DFT results

According to ωB97M-V//ωB97X-D3(BJ), gaseous MnEt(CO)5 (name: pentacarbonyl(ethyl)manganese) (remark: not checked against measurements; the double hybrid and the other functionals disagree) has a vertical IE of 8.39 eV and an adiabatic ionisation potential (AIP) of 7.82 eV.

According to HSE06-D3(BJ)//r2SCAN+rVV10, the reaction LaCl3* + CO(g) → LaCl3(CO)* at a top La atom (originally bonded to 6 O) on adsorbate-free hexagonal La₂O₃(0001) surface (1.20 nm² surface cell) (remark: not checked against measurements; a state may be metastable) has a reaction energy ΔE for taking up the ligand of -0.07 eV.

According to rev-vdW-DF2, the reaction MoCp(CO)2(NO)* → Mo(cyclo[CCHCHCHCH])(CO)2(NO)* + H* on Mo(110) precovered with 9.1 NH per nm² (surface cell area 1.75 nm²) (remark: the layer has a lower arrangement that the search missed; the barrier may be too high, as the path starts above the reactants' lowest state) has a C-H bond length in the transition state (breaking bond) of 1.43 angstrom, a magnitude of the TS imaginary frequency with the slab atoms held fixed of 961 cm^-1, a q_Bader(ads) at the TS of -2.41 e and an E_ZPE(TS) − E_ZPE(IS) of -0.16 eV.

According to RPBE//rev-vdW-DF2, the reaction NH3* + Cl* → NH2* + HCl* on Ir(111) precovered with 7.8 Cl per nm² (1.03 nm² cell) (remark: the barrier may be too high, as the path starts above the reactants' lowest state; the layer rearranges into a higher form than its reference, and a lower one may exist; the search may have missed a lower arrangement of the layer; it binds differently on the clean surface) has a change in transition-state energy from the clean surface, with both energies relative to the gas of 0.32 eV.